DFT results

PET-MAD-S 1.6 (machine-learned potential) gives orthorhombic RbAg2TlSe2 [Pmma, orthorhombic] a configurational energy relative to the ordered P-3m1 structure containing 25% unlike pairs of 15.59 meV/atom.